Simulation summary

Sn₃Zr₂SSe₉ (P3m1), under uniaxial strain of +3% in the [112̄0] direction, other dimensions fixed | PET-MAD-S 1.6+D3(BJ) (machine-learned potential) | strain energy E_s: 7.685 meV/atom | uniaxial normal stress (compression negative): 3.091 GPa
Mg₄NiPtS₈ (C2/m), ε_[100] = +1.6%, uniaxial | PBEsol | strain energy E_s: 1.058 meV/atom | uniaxial normal stress (compression negative): 1.154 GPa
alpha2-trititanium aluminide, +2.4% equibiaxial strain in (101̄0), other strain components zero | HISS | strain energy E_s: 17.33 meV/atom | direction-averaged in-plane stress σ_ip (positive for tension): 6.917 GPa
InGaPAs (Pmm2), +1.6% isotropic strain within the (001) plane | PET-OMAD-S (machine-learned potential) | strain energy E_s: 3.337 meV/atom | direction-averaged in-plane stress σ_ip (positive for tension): 1.360 GPa